{"compound": "Cl4Hf", "space_group": "P2/c", "system": "-1% uniaxial strain parallel to [001]", "method": "optB88-vdW", "CBM effective mass [m0]": 2.51}